amorphous 3:1:1 indium-gallium-zinc oxide, In atom (bonded to 6 O at 2.16 to 2.34 Å), sample 6, generated by quenching, no defect introduced by LAK on r2SCAN geometries (remark: such values missed their lab check, which had only other elements; a learned potential made the glass; the sign means little, as η is near 1) → ¹¹⁵In nuclear quadrupole coupling constant (C_Q) 104 MHz
amorphous 1:2:1 indium-gallium-zinc oxide, In atom (bonded to 6 O; to 7 O without the defect; 2.33 Å from the defect) at an O vacancy (charge 0; the missing O was bonded to 1 In and 2 Ga; nearest metals Ga at 1.5 Å, Ga at 1.6 Å, In at 2.3 Å, Zn at 2.9 Å and Zn at 2.9 Å) by r²SCAN (remark: such values missed their lab check, which had only other elements; a learned potential made the glass) → ¹¹⁵In nuclear quadrupole coupling constant (C_Q) -139 MHz, EFG asymmetry parameter η 0.89
amorphous In-Ga oxide (In:Ga = 2:1), In atom (bonded to 5 O; 3.60 Å from the defect) at interstitial H (charge -1; as a hydroxyl; nearest metals In at 2.6 Å, In at 2.8 Å, In at 2.8 Å, In at 2.8 Å and Ga at 2.8 Å) by r²SCAN (remark: such values missed their lab check, which had only other elements; a learned potential made the glass; metals trap two of the electrons, and in HSE06 such forms are almost never as stable as charge +1; includes a lasting rearrangement of the glass) → ¹¹⁵In nuclear quadrupole coupling constant (C_Q) -109 MHz, EFG asymmetry parameter η 0.17
amorphous In-Zn-O with In:Zn = 5:1, In atom (bonded to 5 O at 2.08 to 2.24 Å), sample 6, generated by quenching, no defect introduced by r2SCAN with semicore states (remark: such values missed their lab check, which had only other elements; a learned potential made the glass) → ¹¹⁵In nuclear quadrupole coupling constant (C_Q) 278 MHz
amorphous In-Ga-Zn oxide (In:Ga:Zn = 3:2:1), In atom (bonded to 6 O; to 5 O without the defect; 2.59 Å from the defect) at interstitial H (charge -1; as a hydroxyl; nearest metals In at 2.5 Å, In at 2.6 Å, Ga at 2.6 Å, In at 2.6 Å and In at 2.8 Å) by LAK on r2SCAN geometries (remark: such values missed their lab check, which had only other elements; a learned potential made the glass; it may ionize in a larger cell; metals trap two of the electrons, and in HSE06 such forms are almost never as stable as charge +1) → ¹¹⁵In nuclear quadrupole coupling constant (C_Q) 215 MHz
amorphous In-Zn-O with In:Zn = 2:1, In atom (bonded to 5 O at 2.06 to 2.24 Å), sample 3, generated by quenching, no defect introduced by LAK on r2SCAN geometries (remark: such values missed their lab check, which had only other elements; a learned potential made the glass; the sign means little, as η is near 1) → ¹¹⁵In nuclear quadrupole coupling constant (C_Q) 95 MHz
amorphous In-Zn-O with In:Zn = 1:2, In atom (bonded to 6 O; 2.25 Å from the defect) at an O vacancy with two H 4.1 and 4.2 Å away (charge 0; as two H on metals; the missing O was bonded to 4 In; the metals nearest to the vacant site are In at 2.3 Å, In at 2.6 Å, In at 2.6 Å, In at 2.8 Å and Zn at 3.0 Å) by r²SCAN (remark: such values missed their lab check, which had only other elements; a learned potential made the glass) → ¹¹⁵In nuclear quadrupole coupling constant (C_Q) -130 MHz, EFG asymmetry parameter η 0.65
amorphous In2O3, In atom (bonded to 6 O at 2.07 to 2.26 Å), defect-free, quenched sample 6 by LAK on r2SCAN geometries (remark: such values missed their lab check, which had only other elements; a learned potential made the glass) → ¹¹⁵In nuclear quadrupole coupling constant (C_Q) -210 MHz